First-principles data

crystal; case; theory; remark; result
hydroxylated m-HfO₂(1̄11) (terminal OH: 2.3 per nm², bridging OH: 2.3 per nm²); ordered monolayer of the aminosilane C12H29NSi (O-H* + R-SiMe2(NMe2) → O-SiMe2R* + HNMe2, R = octyl), 2.29 molecules per nm², 1 per cell; optB88-vdW on rev-vdW-DF2 geometries; not checked against measurements; reaction energy per molecule (from the uncoated surface and the gas, negative if favourable) -1.85 eV
SiO₂(101) (α-cristobalite, 4.9 single silanols/nm²); "band of the O-H stretch of weakly hydrogen-bonded OH bonded to Si (the higher in wavenumber of 2 such; 2 modes per cell) at the reacting site before the step O-SiMe3* + HfCl4 → O-HfCl3* + SiMe3Cl (earlier: SiMe3(NMe2) binds at O-H and loses NMe2 as HNMe2), 1.6 nm² cell"; rev-vdW-DF2; not checked against measurements; infrared intensity (per cell, field normal to the surface) 1.4 km/mol
diamond cubic elemental silicon; Ta at an interstitial site (Taᵢ), charge +2, 3 unpaired electrons, no free-carrier scattering, 1e20 defects/cm³; r²SCAN + T-matrix and Boltzmann transport; "this method missed its lab check on dopants that give free carriers; leaves out scattering by the defect's spin or reorientation"; "lattice thermal conductivity at 200 K 63.0 W/(m K); lattice thermal conductivity at 400 K 40.0 W/(m K); lattice thermal conductivity at 600 K 30.6 W/(m K)"
Ru(101̄0) with a terrace F coverage of 4.4 nm⁻²; etch step *RuF4 + *F → RuF5(g) (the Ru is an adatom, and takes F from the terrace), 0.92 nm² cell; RPBE//r²SCAN+rVV10; "not checked against measurements; its electronic state is in doubt; other bonds change too; r2SCAN+rVV10's magnetism here may be an artefact"; reaction energy (to the adsorbed products, before desorption) 0.18 eV